compound & case & functional & remark & result \\
\hline
W(110) (clean surface) & reaction ZrCp(NMe2)3 → C11H22N3Zr* + H* (by C-H scission; ZrCp(NMe2)3 = (cyclopentadienyl)tris(dimethylamido)zirconium), 10 Pa gas pressure, 1.13 nm² cell & transition-state theory on rev-vdW-DF2//r²SCAN+rVV10 & this method missed its lab check on sticking probabilities; crowded by its periodic images & log10(k$_{rev}$/s⁻¹) at 250 °C 3.1; log10 of the fraction of impinging molecules that react at 250 °C 0.0 \\
amorphous Al2O3 with 7.2 OH per nm² & reaction O-H* + Mo(NtBu)2(NMe2)2 → O-Mo(NtBu)2(NMe2)* + HNMe2 (Mo(NtBu)2(NMe2)2 = bis(tert-butylimido)bis(dimethylamido)molybdenum) at a full inhibitor layer of acetylacetone (enol) (bound by Hacac + OH* → C5H7O2* + H2O; 3.6 per nm²), 1.11 nm² cell, gas at 10 Pa & transition-state theory on rev-vdW-DF2//r²SCAN+rVV10 & not checked against measurements; a surface atom is drawn up, over an unknown barrier; an unconfirmed saddle; one patch of a glass that a learned potential made; the slab has a lower form; with estimated vibrations & log10(k$_{rev}$/s⁻¹) at 250 °C 10.2; log10 of the fraction of impinging molecules that react at 250 °C -18.6 \\
amorphous HfO2 with 6.7 OH per nm² & reaction O-H* + Hf(OtBu)4 → O-Hf(OtBu)3* + tBuOH (Hf(OtBu)4 = tetrakis(tert-butoxo)hafnium) at a full inhibitor layer of butanethiol (bound by BuSH + OH* → C4H9S* + H2O; 3.3 per nm²), 1.19 nm² cell, gas at 10 Pa & transition-state theory on optB88-vdW//r²SCAN+rVV10 & not checked against measurements; a surface atom is drawn up, over an unknown barrier; an unconfirmed saddle; one patch of a glass that a learned potential made; with estimated vibrations & log10(k$_{rev}$/s⁻¹) at 250 °C 9.8; log10 of the fraction of impinging molecules that react at 250 °C -12.9 \\
bare Ru(0001) & reaction TiCl4 → TiCl4* (between the inhibitors) at a full inhibitor layer of bis(dimethylamino)dimethylsilane (bound by SiMe2(NMe2)2 → SiC6H17N2* + ½ H2; 1.9 per nm²), 1.57 nm² cell, gas at 10 Pa & transition-state theory on rev-vdW-DF2//r²SCAN+rVV10 & not checked against measurements; from a constrained structure, not a true saddle; other bonds change too; the inhibitors move aside, over an unknown barrier; the top may be a constrained point on the way into the layer; with estimated vibrations & log10(k$_{rev}$/s⁻¹) at 250 °C -1.1 \\
clean TiN(100) & reaction IiPr → C9H15N2* + H* (by C-H scission, on the surface's metal atoms; IiPr = 1,3-diisopropylimidazol-2-ylidene), 10 Pa gas pressure, 1.16 nm² cell & transition-state theory on rev-vdW-DF2//r²SCAN+rVV10 & this method missed its lab check on sticking probabilities & log10(k$_{rev}$/s⁻¹) at 250 °C 1.0; log10 of the fraction of impinging molecules that react at 250 °C -6.2 \\
Mo(110) (clean surface) & reaction C2H5S* → C2H5* + S* at a full inhibitor layer of ethanethiol (bound by EtSH → C2H5S* + ½ H2; 5.9 per nm²), 1.54 nm² supercell & transition-state theory on r²SCAN+rVV10 & this method missed its lab check on layers' densities and losses; the products may lie far above their lowest places & log10(k$_{rev}$/s⁻¹) at 250 °C 8.9 \\
Cu2O(100) with 5.6 bridging OH per nm² (a model of copper's native oxide) & reaction Ru(cymene)(chd) → Ru(cymene)* + chd (with one of the surface's OH pulled off it and onto the Ru in the product's settled form; Ru(cymene)(chd) = (1,3-cyclohexadiene)(p-cymene)ruthenium), 1.43 nm² cell, gas at 10 Pa & transition-state theory on rev-vdW-DF2//r²SCAN+rVV10 & this method missed its lab check on sticking probabilities; a higher saddle may lie on the way; a lower path may exist; the saddle may be that of another motion; with estimated vibrations & log10(k$_{rev}$/s⁻¹) at 250 °C 2.5; log10 of the fraction of impinging molecules that react at 250 °C -21.8 \\
Cu(111) (clean surface) & reaction C4H10N* + H2O → BuNH2 + OH* at a full inhibitor layer of butylamine (bound by BuNH2 → C4H10N* + ½ H2; 6.1 per nm²), 10 Pa gas pressure, 1.48 nm² cell & transition-state theory on r²SCAN+rVV10 & this method missed its lab check on layers' densities and losses; an unconfirmed saddle; with estimated vibrations & log10(k$_{rev}$/s⁻¹) at 250 °C 9.1; log10 of the fraction of impinging molecules that react at 250 °C -5.0 \\
m-ZrO$_{2}$($\bar{1}$11) hydroxylated with 4.5 bridging OH nm⁻² & reaction Hf(NO3)4 → Hf(NO3)3* + NO3*, 10 Pa gas pressure, 1.33 nm² cell & transition-state theory on rev-vdW-DF2//r²SCAN+rVV10 & this method missed its lab check on sticking probabilities; a higher saddle may lie on the way & log10(k$_{rev}$/s⁻¹) at 250 °C 8.5 \\